a free-standing (-111) film of 6 cation layers cut from monoclinic (P21/c) Hf0.5Zr0.5O2, Hf and Zr in alternate planes, bare, doped with 1 Mg for Hf and 1 O vacancy per 44 Å² cell, dopants in the second cation layer | one-shot HSE06 on r2SCAN+rVV10 orbitals and geometries (remark: not checked against measurements; includes a move of the O vacancy to the surface) | solution energy (taking up rock-salt MgO and giving off monoclinic HfO2): 1.242 eV per Mg
pristine Al(111) slab, band of the skeletal bend at CH bonded to Al and two C (mixed with the skeletal bend at CH bonded to two C; one mode per cell) at the reacting site after the step RuCp2 → Ru(C5H5)* + C5H5*, 1.1 nm² per periodic cell | PBEsol (remark: such values missed their lab check in r2SCAN+rVV10; the product may have lower forms) | harmonic wavenumber: 563 cm-1
gaseous In(dmae), name: (2-dimethylaminoethoxo)indium | binary-encounter-Bethe (BEB) theory on G0W0 levels//ωB97X-D3(BJ) (remark: not checked against measurements) | electron-impact ionization rate coefficient (Maxwellian electrons, kT = 2 eV): 9e-16 m³/s | electron-impact ionization rate coefficient (Maxwellian electrons, kT = 3 eV): 5.6e-15 m³/s | electron-impact ionization rate coefficient (Maxwellian electrons, kT = 5 eV): 3.1e-14 m³/s | electron-impact ionization rate coefficient (Maxwellian electrons, kT = 10 eV): 1.4e-13 m³/s
AlAs, Si$_{\mathrm{Al}}$-O$_{\mathrm{As}}$, global-minimum configuration found for each charge state | HSE06 (remark: not checked against measurements) | lowest principal value of the elastic dipole (positive if it expands the crystal) (charge 0): -19.1 eV | middle principal value of the elastic dipole (positive if it expands the crystal) (charge 0): -19.1 eV | highest principal value of the elastic dipole (positive if it expands the crystal) (charge 0): -0.2 eV
the aqueous oxidation of the Si-Ge bond of SiH(GeH3)(OH)-GeH3 (a cluster model of SiGe) by H2SO5, 3 further explicit waters, etchant at 1 mol/L, its parts already together, multistep oxidation | ωB97M-V/C-PCM//B3LYP-D4 (remark: this method missed its lab check; the change with temperature is unreliable; probably too high, as this functional overestimates saddles with a long O-O bond; ωB97M-V's barriers for Ge and SiGe are far above those from measured etch rates) | log10 of the Eyring rate per bond in s⁻¹ (80 °C, 1 mol/L of preassociated etchant): -3.9 | log10 of the Eyring rate per bond in s⁻¹ (130 °C, 1 mol/L of preassociated etchant): -2.9
surface step Al(C$_2$H$_5$)$_3$I* + ZrI$_3$* → Al(C$_2$H$_5$)$_2$I* + Zr(C$_2$H$_5$)I$_3$* at the Al-terminated (110) facet of D0_23-type ZrAl$_3$ | harmonic transition-state theory on RPBE//rev-vdW-DF2 (remark: a reactant or product has no intact minimum) | log10 of the forward rate constant in s⁻¹ (200 °C, per site at unit coverages): 1.6 | log10 of the forward rate constant in s⁻¹ (300 °C, per site at unit coverages): 3.3 | log10 of the forward rate constant in s⁻¹ (400 °C, per site at unit coverages): 4.5
Mo(acac)3 adsorbed on Mo(110) precovered with 4.6 CH3 per nm², 1.75 nm² cell, acac: acetylacetonate | RPBE//rev-vdW-DF2 (remark: the same calculation in rev-vdW-DF2 missed its lab check on clean surfaces) | adsorption energy (negative if bound): 1.99 eV | change in adsorption energy from the clean surface (positive if weaker): 3.98 eV
GaN, Mo$_{\mathrm{i}}$, charge +4, atom: Mo with 5 N at 1.75 to 2.26 Å and 5 Ga at 2.44 to 2.63 Å, part of the defect | r2SCAN | Bader charge of Mo (ground state): 1.59 e
individual gold atom adsorbed on the (0001) surface of titanium under an equibiaxial compressive strain of 3% | transition-state theory on PBEsol (remark: not checked against measurements; the program warned about an electronic state; the clean slab's structure differs between functionals; only a scale, as the barrier is under 3 kT) | rate per path of hopping in the easiest direction (100 °C): 8.6e+10 s⁻¹ | rate per path of hopping in the easiest direction (250 °C): 1.9e+11 s⁻¹ | rate per path of hopping in the easiest direction (400 °C): 3.1e+11 s⁻¹
amorphous ternary oxide containing indium and zinc in a mole ratio of 5 to 1, In atom (bonded to 5 O; 3.66 Å from the defect) at an O vacancy (charge +2; the missing O was bonded to 3 In; nearest metals In at 2.3 Å, In at 2.5 Å, In at 2.8 Å, In at 3.2 Å and In at 3.2 Å) | HSE06 on r2SCAN geometries (remark: such values missed their lab check, which had only other elements; a learned potential made the glass) | quadrupole coupling C_Q of ¹¹⁵In: 231 MHz
4H-SiC (P6$_3$mc), complex of substitutional vanadium on the Si site and C on the Si site, 4H polytype, charge 0, C1 symmetry, local vibrational mode: the 2nd highest of 6, in a phonon gap | HSE06 at r2SCAN's lattice (remark: its lab check passed, but had no case like this) | harmonic wavenumber (96-site cell, one k-point): 711 cm-1
O vacancy with added S near the amorphous SiO$_2$/amorphous InGaZnO$_4$ interface (model 2), distance from interface 2 into the amorphous InGaZnO$_4$: 1.3 Å | r2SCAN (remark: one site in one model; the glass itself may hold the carrier; the passivant doesn't stay bonded at the defect; includes a wider rearrangement of the stack; an unsure charge correction; its depth differs with its charge; the same calculation in HSE06 missed its lab check) | transition level above valence band of amorphous InGaZnO4 (+6/+4): 0.89 eV
(0001)-oriented β-Si$_3$N$_4$ capped with F and NH at respective areal densities of 6.0 and 6.0 per nm², etch step (*N)SiF3 + H2O(g) → *NH + SiF3(OH)(g) (H2O breaking the last Si-N back bond; once the site has reacted with 2 HF), A$_{cell}$ = 1.50 nm² | HSE06-D3(BJ)//r2SCAN+rVV10 (remark: one edge is a state of the slab's back) | theoretical gap of the thin slab with its surface states (before the step): 4.99 eV | highest occupied level of the slab (before the step, relative to vacuum): -7.04 eV | lowest unoccupied level of the slab (before the step, relative to vacuum): -2.06 eV | theoretical gap of the thin slab with its surface states (at the transition state): 5.02 eV | theoretical gap of the thin slab with its surface states (after the step, with any gaseous product gone): 5.03 eV | highest occupied level of the slab (after the step, with any gaseous product gone, relative to vacuum): -6.72 eV
second transition state in the aqueous cleavage of the Si-C bond of Si(OH)3-CH2Si(OH)3 (a cluster model of SiC or SiCO) by HF, 3 further explicit waters, etchant at 1 mol/L, associative path; at this point: Si-C breaks and 3 H transfers | ωB97M-V/SMD//B3LYP-D4 | Si-C Wiberg bond order (bond to the leaving group): 0.14 | intrinsic atomic orbital charge on the central Si: 1.96 e | intrinsic atomic orbital charge on the leaving C: -1.28 e
α-cristobalite SiO2(101) with 4.9 single silanols per nm², band of the symmetric C-H stretch of CH3 bonded to C (2 modes per cell) at the reacting site after the step O-H* + Ru(EtCp)(dmpd) → O-Ru(dmpd)* + EtCpH (dmpd = 2,4-dimethylpentadienyl), 1.6 nm² cell | r2SCAN+rVV10 (remark: not checked against measurements; the product may have lower forms) | infrared intensity (per cell, field normal to the surface): 11 km/mol
amorphous indium gallium zinc oxide with an atomic ratio of In:Ga:Zn = 1:3:6, O atom (bonded to 1 Ga and 3 Zn; 3.10 Å from the defect) at an O vacancy (charge +2; the missing O was bonded to 1 Ga and 2 Zn; nearest metals Zn at 2.3 Å, Zn at 2.4 Å, Ga at 2.5 Å, Zn at 2.9 Å and Ga at 3.0 Å) | LAK on r2SCAN geometries (remark: such values missed their lab check; a learned potential made the glass) | quadrupole coupling C_Q of ¹⁷O: -2.21 MHz
*H$_2$O → *OH + *H on CH$_2$CHCH$_2$*-precovered Ru(0001), 2.9 CH$_2$CHCH$_2$* nm⁻², slab cell with a surface area of 1.02 nm² | harmonic transition-state theory on RPBE//rev-vdW-DF2 (remark: any barrier to entering the layer is left out) | log10 of the reaction probability per collision from the gas (300 °C, if the layer doesn't block it): -8.8
RuCl2(CO)3(ads) → RuCl2(CO)2(ads) + CO(ads) on the Al-terminated (100) surface of RuAl at a C2H5 precoverage of 3.7 nm⁻², 1.07 nm² surface supercell | harmonic transition-state theory on RPBE//rev-vdW-DF2 (remark: may be too fast, as any rise to the separated fragments isn't counted) | log10 of the reaction probability per collision from the gas (300 °C, if the layer doesn't block it): -7.6
amorphous ternary oxide containing indium and gallium in a mole ratio of 3 to 1, O atom (neighbours Ga at 1.97 Å (which has 5 O), In at 2.24 Å (4 O), In at 2.24 Å (6 O), In at 2.28 Å (5 O); 2.61 Å from the defect) at an O vacancy (charge 0; the missing O was bonded to 3 In and 1 Ga; nearest metals In at 1.7 Å, In at 2.0 Å, Ga at 2.4 Å, In at 2.7 Å and In at 3.6 Å), broadening = 1 eV, energy calibrated to expt. ZnO peak | r2SCAN with half a core hole (remark: such values missed their lab check; a learned potential made the glass) | onset of the O K-edge absorption (where the cross-section reaches 0.25 Mb): 531.57 eV | centroid of the O K-edge absorption (over 528 to 548 eV): 538.33 eV | peak energy of the O K-edge absorption (1st of 3 peaks): 533.7 eV | peak energy of the O K-edge absorption (2nd of 3 peaks): 539.8 eV | peak energy of the O K-edge absorption (3rd of 3 peaks): 542.3 eV
Ta in place of one Si atom 5.4 Å below the Si-terminated C49-TiSi2(021) surface, axes a < c < b | r2SCAN+rVV10 on rescaled rev-vdW-DF2 geometries (remark: the same calculation in rev-vdW-DF2 missed its lab check on pure metals; the real surface would probably be partly covered by its own adatoms) | substitution energy (Ta taken from solid Ta, Si returned to solid Si): 1.40 eV
amorphous-phase In$_2$O$_3$, O atom (bonded to 4 In; 2.85 Å from the defect) at interstitial H (charge -1; as H on metal; nearest metals In at 2.1 Å, In at 2.2 Å, In at 2.4 Å, In at 2.5 Å and In at 3.2 Å) | r2SCAN (remark: such values missed their lab check; a learned potential made the glass; usually not the lowest form at this charge; includes a lasting rearrangement of the glass) | quadrupole coupling C_Q of ¹⁷O: 1.84 MHz | field-gradient asymmetry η: 0.65
CH$_2$CF$_2$ adsorbed on the Ir (100) facet | RPBE//rev-vdW-DF2 (remark: the same calculation in rev-vdW-DF2 missed its lab check on binding energies) | harmonic free energy of adsorption at 10 Pa (200 °C): 0.48 eV | harmonic free energy of adsorption at 10 Pa (300 °C): 0.75 eV | harmonic free energy of adsorption at 10 Pa (400 °C): 1.00 eV
aqueous oxidation of the Si-Si bond of SiH(SiH$_3$)(OH)-SiH$_3$ (a silicon cluster model) by peracetic acid with HF, 3 extra explicit H2O, preassociated etchant at 1 mol/L, multistep oxidation | B3LYP-D4/C-PCM (remark: this method missed its lab check) | Gibbs energy rise at 25 °C (between the two points that set ωB97M-V's barrier): 73.8 kJ/mol
amorphous In-Ga oxide (In:Ga = 2:1), Ga atom (bonded to 4 O; to 5 O without the defect; 2.15 Å from the defect) at an O vacancy (charge +2; the missing O was bonded to 2 In and 2 Ga; nearest metals In at 2.1 Å, Ga at 2.2 Å, In at 2.2 Å, Ga at 2.5 Å and Ga at 3.7 Å) | LAK on r2SCAN geometries (remark: such values missed their lab check; a learned potential made the glass) | quadrupole coupling C_Q of ⁷¹Ga: 19.4 MHz